Calculated properties

When BaPdZnP2 (space group I-4m2, No. 119) is calculated with DFT-r2SCAN, the ΔHf is -0.77 eV per atom.
We ran r2SCAN+rVV10 on LiCu3BrCl3 (space group R3m, No. 160) and found that its theoretical band gap is 1.56 eV.
When Sr3(AsO4)2 (space group R-3m) is calculated with DFT-PBE, the ΔHf is -1.87 eV per atom.
When KPdO2(NO3) (space group P3, No. 143) is calculated with r2SCAN+rVV10, the bulk elastic modulus is 36 GPa.